HSE06 run on Zr2HgN in Cmcm, on the lattice of Zr2ZnN finished: DOS near EF (about ±0.2 eV) = 0.334 states/eV per atom
HSE06 run on Hf2MoVN2 in Pm finished: DOS near EF (about ±0.2 eV) = 0.404 states/eV per atom
r2SCAN-L run on copper aluminum ditelluride in R3m, +4.5% uniaxial strain along [1-100], other dimensions held finished: DOS near EF (about ±0.2 eV) = 0.100 states/eV per atom, energy difference ΔE with respect to the unstrained lattice = 13.67 meV atom⁻¹, uniaxial tensile stress (negative in compression) = 3.546 GPa
TM run on SrMgPt2Si2 in P-3m1 finished: DOS near EF (about ±0.2 eV) = 0.380 states/eV per atom